When Ag2Ga4Al3 [C2/m] is calculated with r2SCAN meta-GGA, the permittivity at 633 nm (ε1) is -24 and the permittivity at 633 nm (ε2) is 31. When Os₂CeB₂ [Fddd, orthorhombic] is calculated with r2SCAN meta-GGA, the permittivity at 633 nm (ε1) is 5.6 and the permittivity at 633 nm (ε2) is 22. We ran r2SCAN meta-GGA on In8SnBi2 [Immm] and found that its permittivity at 633 nm (ε1) is -32 and its permittivity at 633 nm (ε2) is 24. We ran r2SCAN meta-GGA on Rh₄Mn₃Ta [P4/mmm, tetragonal] and found that its permittivity at 633 nm (ε1) is 0.00 and its permittivity at 633 nm (ε2) is 28. We ran r2SCAN meta-GGA on HoLi₃Sb₂ [P3̄m1, trigonal] and found that its permittivity at 633 nm (ε1) is 13 and its permittivity at 633 nm (ε2) is 16. When AgCs₃Po [P6₃/m, hexagonal] is calculated with r²SCAN+rVV10, the permittivity at 633 nm (ε1) is 4.3 and the permittivity at 633 nm (ε2) is 1.3. We ran r2SCAN meta-GGA on ZnPtZr [Cmcm, orthorhombic] and found that its permittivity at 633 nm (ε1) is -1.2 and its permittivity at 633 nm (ε2) is 19. When PdLa₅Te₄ [I4/mmm, tetragonal] is calculated with r²SCAN+rVV10, the permittivity at 633 nm (ε1) is 3.2 and the permittivity at 633 nm (ε2) is 4.4. We ran r2SCAN meta-GGA on TiSc₂B₆ [P6/mmm, hexagonal] and found that its permittivity at 633 nm (ε1) is 12 and its permittivity at 633 nm (ε2) is 12. We ran r2SCAN meta-GGA on Sc8CTe3S3 [R-3m] and found that its permittivity at 633 nm (ε1) is 1.8 and its permittivity at 633 nm (ε2) is 8.2. We ran r2SCAN meta-GGA on Ba2Zn5Ge [Cmcm] and found that its permittivity at 633 nm (ε1) is -8.8 and its permittivity at 633 nm (ε2) is 21. We ran r2SCAN meta-GGA on AgLa₂C₂ [C2/c, monoclinic] and found that its permittivity at 633 nm (ε1) is -1.2 and its permittivity at 633 nm (ε2) is 13. When BiGaAu₂ [Pmmn, orthorhombic] is calculated with r2SCAN meta-GGA, the permittivity at 633 nm (ε1) is -23 and the permittivity at 633 nm (ε2) is 20. When AgRh₄Hf₃ [R3̄m, rhombohedral] is calculated with r2SCAN meta-GGA, the permittivity at 633 nm (ε1) is 2.7 and the permittivity at 633 nm (ε2) is 14. We ran r2SCAN meta-GGA on PdIrHf₂ [C2/m, monoclinic] and found that its permittivity at 633 nm (ε1) is 2.6 and its permittivity at 633 nm (ε2) is 19. When SnRuFeNb [F4̄3m, cubic] is calculated with r2SCAN meta-GGA, the permittivity at 633 nm (ε1) is 12 and the permittivity at 633 nm (ε2) is 25.